DFT results

Task: estimate the DFT-LDA result for Ni2AuAl (F-43m).
Answer: mean atomic volume 12 A^3/atom

Task: estimate the optB88-vdW result for Fe3PdNi12 (P4/mmm).
Answer: D(E) averaged from about 0.4 eV below to about 0.4 eV above EF 1.034 states/eV per atom, degree of spin polarisation around EF -53.78 % and largest local spin magnetic moment μ_spin 2.825 μ_B

Task: estimate the PBEsol+DMFT result for B19 TiPt (+2% (100) biaxial strain).
Answer: largest screened d-shell local moment in the paramagnetic phase 0.241 μ_B, largest instantaneous d-shell moment m_inst 1.619 μ_B and m*/m_band 1.220

Task: estimate the optB86b-vdW result for CoPtNi2Si4 (Amm2) (ordered, space group Amm2, 60% unlike pairs) (remark: doubtful: it includes the strain energy of another functional's geometry).
Answer: heat of formation -0.3 eV per atom